Calculated properties

| Compound | Space group | Functional | Result |
|---|---|---|---|
| NaNpO2(CO3) | #31 | r2SCAN shifted to the HSE06 gap | refractive index n along [100] at λ = 589 nm 1.66; nb(589 nm) 1.62; nc(589 nm) 1.79 |
| RbCoRuF6 | P-1 | r2SCAN+U shifted to the HSE06 gap | refractive index at 589 nm in a direction 11° from the a axis 1.58; refractive index n for 589 nm light polarised at 37° to the c axis 1.58; RI at 589 nm (vibration direction 59° from b) 1.64 |
| Sr2TaVO6 | #87 | r2SCAN+U shifted to the HSE06 gap | index of refraction at 589 nm for light polarized perpendicular to the c-axis 2.18; nc(589 nm) 2.16 |
| LiICl6 | #12 | r2SCAN shifted to the HSE06 gap + spin-orbit coupling | nb(589 nm) 2.57; refractive index at 589 nm nearly normal to the bc plane 2.60; refractive index n for 589 nm light polarised at 3° to the c axis 2.65 |